Compound; Space group; Method; Remark; Formation energy [eV per atom]
BaPdSi2; R-3m; r2SCAN meta-GGA; -; -0.6
Cs2Rb2AuBr3; Cmmm; optB86b-vdW; doubtful: it includes the strain energy of another functional's geometry; -1.6
Li4Ba2Ca2Sb3As; Cm; SCAN+rVV10; doubtful: it includes the strain energy of another functional's geometry; -1.1
TiVGe; P4/nmm; DFT-LDA; doubtful: it includes the strain energy of another functional's geometry; -0.6